First-principles data

1. AgCu2F4 (C2/c): DFT-HSE06 largest absolute integrated magnetization in any Cu atomic sphere 0.70 μ_B
2. GaMoO4 (I4_1md, #109): DFT-HSE06 largest absolute integrated magnetization in any Mo atomic sphere 0.52 μ_B